With r2SCAN, we obtain for ordered Zr0.5Ti0.5Cr2 [P-3m1] a Zr 4d orbital occupancy per atom of 3.1, an occupied Zr 4d band centre relative to E_F of -1.71 eV, a Ti 3d orbital occupancy per atom of 2.8, an occupied Ti 3d band centre relative to E_F of -1.41 eV, a Cr 3d orbital occupancy per atom of 5.2 and an occupied Cr 3d band centre relative to E_F of -1.74 eV.

Calculations on VLi5O4 [P-1] with r2SCAN yield an average spin moment per V atom including induced moments of 1.94 μB.

Calculations on WYCa2O6 [P2_1/c] with r2SCAN+U yield a formation energy from the elements of -3.15 eV per atom.

Calculations on ordered Cs0.5K0.5FeBr4 [P-1] with r2SCAN+U+rVV10 shifted to the HSE06 gap yield a long-wavelength limit of the optical refractive index n_∞ of 1.81, an electronic contribution to the dielectric constant of 3.28, a real refractive index (589 nm) of 1.91, a Δn (long-wavelength limit) of 0.033, a Δn(589 nm) of 0.043 and an Abbe number of 8.2.

With r2SCAN+rVV10, we obtain for Cs2NaSbBr6 [Fm-3m] a mean Bader atomic volume of cesium of 41.2 Å3, a mean Bader atomic volume of sodium of 8.9 Å3, a mean Bader atomic volume of antimony of 19.5 Å3 and a mean Bader atomic volume of bromine of 40.7 Å3.

Calculations on BaCuSn2S4 [Cmcm] with HSE06 yield a calculated electronic band gap E_g with SOC included of 0.00 eV.

With r2SCAN shifted to the HSE06 gap, we obtain for Ag2Hg2Te3O12 [P21/c] a long-wavelength limit of the optical refractive index n_∞ of 2.10, an electronic contribution to the dielectric constant of 4.40, a real refractive index (589 nm) of 2.22, a Δn (long-wavelength limit) of 0.083, a Δn(589 nm) of 0.121 and a direct-transition absorption onset at α = 1 × 10⁴ cm⁻¹ of 1.80 eV.

Calculations on NbPbCsS4 [P2_1/m] with r2SCAN+rVV10 yield a VB1–VB2 splitting of 0.00 eV.